Simulation summary

DFT (PBEsol) run on Cd5S2Se2Te in No. 12 finished: average volume per atom = 22 Å³/atom
PET-OMat-S (machine-learned potential) run on intermetallic WIr8 in No. 139 finished: bulk modulus = 326 GPa
DFT (PBEsol) run on Ti3Cu2AgS8 (titanium copper silver sulfide) in No. 166 finished: formation enthalpy = -0.9 eV atom⁻¹
HSE06 hybrid DFT run on KAlO2 in Pbca, +1.6% biaxial strain in the (001) plane (remark: doubtful) finished: harmonic mean of the directional hole effective masses = 3.968 m_0